First-principles data

| compound | method | remark | result |
|---|---|---|---|
| Ru(0001): cyclo[C(CH2CH3)CH2CH2CH2CH2CH]* → cyclo[C(CH2CH3)CH2CH2CH2CHCH]* + H* | harmonic transition-state theory on RPBE//rev-vdW-DF2 | the reactant is unbound in this method, so this means little | log10 k_fwd (s⁻¹) at 200 °C 11.7; log10 k_fwd (s⁻¹) at 300 °C 11.9; log10 k_fwd (s⁻¹) at 400 °C 12.1 |
| dissociation step *MoO2(CH3)Cl → *MoO2Cl + *CH3 on the (110) facet of Mo | harmonic transition-state theory on RPBE//rev-vdW-DF2 | the barrier may be too low, as DFT didn't follow the whole path | log10 k_fwd (s⁻¹) at 200 °C 8.9; log10 k_fwd (s⁻¹) at 300 °C 9.6; log10 k_fwd (s⁻¹) at 400 °C 10.1; log₁₀(k_−1/s⁻¹), reverse step, per site with θ = 1 for each reacting adsorbate, T = 300 °C 5.3 |
| loss of one F atom from adsorbed BF2 to the Rh(111) surface, leaving BF* and F* | harmonic transition-state theory on RPBE//rev-vdW-DF2 | - | log10 k_fwd (s⁻¹) at 200 °C 2.0; log10 k_fwd (s⁻¹) at 300 °C 3.8; log10 k_fwd (s⁻¹) at 400 °C 5.2; log₁₀(k_−1/s⁻¹), reverse step, per site with θ = 1 for each reacting adsorbate, T = 300 °C 9.6 |